Computed values

| compound | system | functional | remark | E(separated products) − E(separated reactants) [eV] |
|---|---|---|---|---|
| a-HfO₂ (6.7 OH/nm²) | reaction [C6H6N]* + GaCl3 → Cl* + [C6H6N]GaCl2 at a full inhibitor layer of aniline (bound by aniline + OH* → C6H6N* + H2O; 4.2 per nm²), less one molecule per cell,, A = 1.19 nm² per cell | ωB97M-V//r2SCAN+rVV10 | not checked against measurements; one patch of a glass that a learned potential made | 0.00 |